DFT results

Q: What does r2SCAN and r2SCAN+rVV10 give for cubic caesium antimonide?
A: The optical dielectric constant is 6.63, the ε0 − ε∞ is 9.47, the real part of the refractive index is 2.57, the double refraction is 0.000, the reflectance R (hν < Eg) is 0.194 and the electronic dipole polarizability is 29.2 Å³ per formula unit.
Measurements on Cs3Sb (phase not stated) find a refractive index of 2.96 (at 532 nm).